cubic yttria (Ia-3, #206), pair made of a nitrogen-on-oxygen substitution and a calcium-on-yttrium substitution, charge +2, spin 1, on the Y site with 6 O at a mean 2.28 Å, about C1 symmetry, nucleus: Y with 5 O at 2.13 to 2.28 Å and 1 N at 2.67 Å, 2.67 Å from the atom with the most spin
functional: PBEsol on HSE06 geometries
atomic spin population (Voronoi partitioning): 0.016 electrons

Ru(0001)-(2×2) with 0.25 ML of O in hcp sites, O atom (bonded to H and C; donating an H bond to O) of intact adsorbed 2,2,6,6-tetramethyl-3,5-heptanedione (enol), coverage 0.57 per nm²
functional: RPBE ΔSCF on r2SCAN+rVV10 geometries
remark: its lab check passed, but had no case like this
EB(O 1s) (EF = 0, calibrated to one experimental line): 532.62 eV

[Fe(C2H7O7P2)(H2O)5]⁺ dissolved in water, octahedral, quintet, ligand bound by 1 phosphoryl O, protonated at alcohol O and phosphoryl O ×3; ligand, in any protonation state: 1-hydroxyethane-1,1-diphosphonate
functional: ωB97M-V/SMD//B3LYP-D4 with 12 explicit outer waters
total IAO charge on the outer water molecules: 0.48 e

Ru2Al3 (I4/mmm, #139), magnesium diffusing by the vacancy mechanism, on Ru's site, paired with a vacancy of Ru
functional: optB86b-vdW on r2SCAN geometries
remark: not checked against measurements; an upper bound; activation energies built on it missed their lab check
Em in the (001) plane: 3.06 eV
upper-bound activation energy for migration in three dimensions: 6.16 eV
maximum saddle-point energy of the dopant-moving jumps, with the lowest dopant–vacancy pair as zero: 2.11 eV

α-cristobalite SiO2(101) with 4.9 single silanols per nm², reaction Ga-O-H* + AlMe3 → Ga-O-AlMe2* + CH4 (next cycle's ligand exchange; following O-H* + GaMe3 → O-GaMe2* + CH4 and then O-GaMe2* + H2O → O-GaMe(OH)* + CH4 and then O-GaMe(OH)* + H2O → O-Ga(OH)2* + CH4; the grafted Ga is bonded to one O and one OH of the surface), 1.63 nm² cell
functional: rev-vdW-DF2//r2SCAN+rVV10
remark: not checked against measurements; the starting surface has a lower form
E(pre-reaction complex) − E(surface) − E(gas-phase reactant): -1.29 eV
reaction energy with reactants and products at infinite separation: -1.94 eV
net energy change from isolated reactants to isolated products at the most favorable site examined: -2.12 eV
reaction energy ΔE from non-interacting reactants to adsorbed products, desorption not included: -2.02 eV
desorption energy E_des of the gaseous product: 0.08 eV

AlSb (aluminum antimonide) (F-43m, #216), zinc in an interstitial position, neutral, 1e20 defects/cm³
functional: r2SCAN + T-matrix and Boltzmann transport
remark: this method missed its lab check
κph at 300 K for a 20 nm phonon-boundary scattering length: 4.62 W m⁻¹ K⁻¹
κph at 300 K for a 100 nm phonon-boundary scattering length: 9.60 W m⁻¹ K⁻¹
κph at 300 K for a 1000 nm phonon-boundary scattering length: 16.8 W m⁻¹ K⁻¹

amorphous indium gallium zinc oxide with an atomic ratio of In:Ga:Zn = 3:2:1, O atom (bonded to 3 In and 1 Zn; 2.89 Å from the defect) at interstitial H (charge -1; as H on metal; nearest metals In at 1.8 Å, Ga at 2.4 Å, Ga at 2.9 Å, In at 2.9 Å and Zn at 3.0 Å)
functional: r2SCAN
remark: not checked against measurements; a learned potential made the glass; usually not the lowest form at this charge; without the cell's charged background, about 0.2 eV higher per unit of positive charge; with the core hole its sign may differ
O 1s binding energy shift without final-state effects, relative to the O average in the defect-free film: 0.15 eV
O 1s BE shift (initial state only, same atom, defective minus pristine): 0.04 eV

clean NiSi(010) slab (Miller indices referred to the Pnma cell with b shortest), Si atom (in C3H10NSi; bonded to N and 3 C) of reacted SiMe3(NHSiMe3) (split into C3H9Si (on Si) and C3H10NSi (on Si)), coverage 0.44 per nm²
functional: r2SCAN on r2SCAN+rVV10 geometries
remark: the thin slab distorts; the surface is metastable, as it has a lower form; other products may be lower
ground-state QTAIM charge of Si: 2.87 e
Bader charge of Si with the core hole (hole charge included): 2.19 e
Bader electron gain ΔN of the adsorbate in response to core ionization (overestimates the transferred charge): 0.40

hydroxylated monoclinic-phase HfO2 (-111), OH site density 2.3 per nm² terminal plus 2.3 per nm² bridging, reaction O-H* + VOCl3 → O-VOCl2* + HCl (first ligand exchange), 1.31 nm² cell
functional: ωB97M-V//r2SCAN+rVV10
remark: r2SCAN+rVV10 missed its lab check on barriers; a lower path may exist; the path ends above the lowest product, and the step's own rise may be far lower; the products lie above the transition state; the saddle covers only part of the step; the saddle may be that of another motion
overall activation energy, largest rise from any state to a later one, with desorption included: 0.56 eV

amorphous ternary oxide containing indium and zinc in a mole ratio of 1 to 2, O atom (bonded to 2 In and 2 Zn; 2.45 Å from the defect) at an O vacancy with one H 2.9 Å away (charge -1; as H on metal; the missing O was bonded to 1 In and 3 Zn; the metals nearest to the vacant site are Zn at 1.5 Å, Zn at 1.6 Å, Zn at 1.9 Å, In at 2.7 Å and In at 2.9 Å)
functional: LAK on r2SCAN geometries
remark: such values missed their lab check; a learned potential made the glass; metals trap two of the electrons, and in HSE06 such forms are almost never as stable as charge +1
C_Q(¹⁷O): 2.66 MHz

clean GaAs(110) surface, neutral Si atom on As's site, 1.35 nm² cell
functional: r2SCAN+rVV10
average bond length between Si in the outermost atomic layer and its host neighbors: 2.38 angstrom
d_mean of the Si–host bonds, Si in the 2nd atomic layer: 2.38 angstrom
d_mean of the Si–host bonds, Si in the 3rd atomic layer: 2.38 angstrom
⟨d(Si–host)⟩, layer 4: 2.37 angstrom
mean Si-host bond distance (Si in the 6th atomic layer): 2.37 angstrom

Mn substituted on the Co sublattice at the Si-terminated CoSi2(111) ‖ N-terminated WC-type TaN(0001) coincidence interface, one solute atom per 0.86 nm², matched at 7:12 surface cells, rotated by 10.9°, TaN strained by -2.2% and -2.2%
functional: RPBE
remark: not checked against measurements; an idealized interface, with no sites tried inside the TaN; a lower structure may exist; the clean interface may be only metastable; the solute relaxes over 1 Å off that site
solute binding energy at the most stable site relative to a substitutional site in bulk CoSi2, negative if bound: -1.18 eV

sapphire (aluminum oxide), molybdenum in an interstitial position, net spin 1 μB at charge +1 and 0 μB at charge 0
functional: r2SCAN
remark: such values missed their lab check
Franck–Condon relaxation energy in charge state +1 after a vertical transition from charge state 0: 1.10 eV
electron–phonon coupling strength (Huang–Rhys factor) in charge state +1, from the geometry of charge state 0: 13
ħΩ (charge +1, +1/0 configuration coordinate): 78 meV
Franck–Condon relaxation energy in charge state 0 after a vertical transition from charge state +1: 1.08 eV
electron–phonon coupling strength (Huang–Rhys factor) in charge state 0, from the geometry of charge state +1: 13
ħΩ (charge 0, +1/0 configuration coordinate): 77 meV

TaN (tantalum mononitride) (P-6m2, #187), phosphorus interstitial migration, at rest P takes a site of N and pushes that atom out, in the slowest direction, along [001]
functional: PBEsol + harmonic transition-state theory on rescaled r2SCAN geometries and vibrations
remark: not checked against measurements; the small cell strains the interstitial, raising its energy; the small cell strains the saddle, raising its energy; a lower path may have been missed; most of the impurity would be trapped at vacancies, so a measured diffusivity would be lower
base-10 logarithm of the diffusivity D (m²/s) at 100 °C: -81.1
base-10 logarithm of the diffusivity D (m²/s) at 400 °C: -47.6
base-10 logarithm of the diffusivity D (m²/s) at 800 °C: -32.2
activation energy for diffusion from the Arrhenius slope at 400 °C: 5.55 eV
common logarithm of the diffusion frequency factor D₀ in m²/s at 400 °C: -6.1

surface reaction MoOCl_ads → MoO_ads + Cl_ads on tetragonal MoSi2(110) terminated by both Mo and Si atoms
functional: harmonic transition-state theory on rev-vdW-DF2
remark: this method missed its lab check on barriers
log10 k_fwd (s⁻¹) at 200 °C: -6.9
log10 k_fwd (s⁻¹) at 300 °C: -3.4
log10 k_fwd (s⁻¹) at 400 °C: -1.0
log10 kb (s⁻¹ per site, unit coverages) at 300 °C: 7.2

regular Si-O bond near the interface of HfO2/SiO2 on Si0.75Ge0.25(001) strained to Si, 1.7 Å into the amorphous SiO2 from interface 1, the upper (001) face of Si0.75Ge0.25 against SiO2, total charge 0, reaction: among the atoms of Si-O + H2O, a step that breaks Hf-O and O-H and forms O-H and Si-O
functional: RPBE + transition-state theory with a kT/h prefactor
remark: one path at one site in one model; a more direct path may be much lower; an end point may not be fully relaxed; not checked against measurements
log10 kf (kf in s⁻¹, ZPE-corrected) at 125 °C: -21.5
log10 kf (kf in s⁻¹, ZPE-corrected) at 400 °C: -7.2
log10 of the ZPE-corrected reverse rate constant in s⁻¹ at 125 °C: 7.7
log10 of the ZPE-corrected reverse rate constant in s⁻¹ at 400 °C: 10.1